DFT results

compound	space group	case	functional	remark	surface energy σ [J/m²]
(01-14) trigonal BiSnTe₄ surface	P-3m1	-	r2SCAN meta-GGA	-	0.26
CsTaBr6	R-3	(10-11) surface	r2SCAN+rVV10	-	0.21
CsHfO2F	P4/mmm	(101) surface	r2SCAN+rVV10	-	0.63
NaIrSe2	P63/mmc	(0001) surface	r2SCAN+rVV10	may be polar	1.04
(101) orthorhombic Mo₃C₂ surface	Pmn2₁	-	r2SCAN meta-GGA	-	2.77
(112) tetragonal AgMg₂GaS₄ surface	I-42m	-	r2SCAN meta-GGA	-	0.75
Pt4Ge3Sb2Te3	P-1	(001) surface	r2SCAN+rVV10	-	0.85
(0001) hexagonal BaPdCu surface	P-6m2	-	DFT-LDA	-	0.96
Cd3ZnSe4	P-43m	(210) surface	r2SCAN+rVV10	-	0.59
(10-10) rhombohedral Y₄NiRh₂Pd surface	R-3m	no spin	DFT (PBEsol)	-	1.39
(11-1) monoclinic Cs₂TeSeS surface	Cc	-	r2SCAN+rVV10	-	0.28
(100) cubic LiGa₂Al₃O₈ surface	P4₃32	-	r2SCAN meta-GGA	may be polar	2.34